First-principles data

| Formula | Symmetry | Case | Theory | Remark | Theoretical Eg [eV] | measured |
|---|---|---|---|---|---|---|
| FePt2 | - | (10-10) film, about 13 Å thick, with Cr for the outermost Fe | r2SCAN | - | 0.00 | - |
| SnSrS2(010) | P2_1/m, no. 11 | slab thickness = 4.1 Å | GW (G0W0 from r2SCAN) | - | 3.86 | - |
| ordered GaP0.5As0.5(110) | Pca2_1, no. 29 | slab thickness = 9.6 Å | PBEsol+SOC | - | 0.58 | bulk GaP0.5As0.5 (alloy, F-43m): band gap 2.05 eV |
| Fe4Al3 | - | (001) film, about 10 Å thick ({100} on the underlying cubic axes) | HSE06 | - | 0.00 | - |
| OsCs2O2F4 | C2/m, no. 12 | - | vdW-DF-cx | - | 1.24 | - |
| ZnSiO3 | R3m, no. 160 | - | r2SCAN | - | 2.81 | - |
| Pd13Si2(100) | P-1, no. 2 | slab thickness = 9.7 Å | WC | - | 0.00 | - |
| AgPd5 | P4/mmm, no. 123 | - | r2SCAN | - | 0.00 | - |
| AuCaAs(11-20) | P-6m2, no. 187 | slab thickness = 10.8 Å | HSE06 | - | 0.00 | - |
| In3Pd2Sc3 | P-62m, no. 189 | - | HISS | - | 0.00 | - |
| IrRh2Pt | R-3m | (11-20) surface, 8.1 Å film | HSE06 | - | 0.00 | - |
| Al2Zn2Sm | I4/mmm, no. 139 | - | HSE06 | not the ground state | 0.00 | - |
| BeZnSeTe | P3m1 | - | evGW@r2SCAN | - | 3.02 | - |
| NiZrB4(110) | Cmmm, no. 65 | slab thickness = 11.2 Å | PBEsol | - | 0.00 | - |
| In2MgSeSTe2 | P1, no. 1 | - | HSE06 | - | 1.95 | - |
| Zn2Ir4TiHf | I-4m2, no. 119 | - | LDA | - | 0.00 | - |